Formula & Symmetry & Functional & Remark & m$_{h}$* (harmonic average over directions) [m_0] \\
\hline
SnSi$_{7}$C$_{8}$ & No. 6 & optB86b-vdW & - & 0.662 \\
AgAuRe$_{2}$O$_{8}$ & No. 82 & PBEsol & doubtful & 2.287 \\